Computed values

According to HSE06@PBE, trigonal AlBNP (space group P3m1) has a theoretical E_gap of 2.1 eV.